W4NiRhAl6 (space group P-3m1) by GGA-PBEsol -> volume per atom 13.9 Å³/atom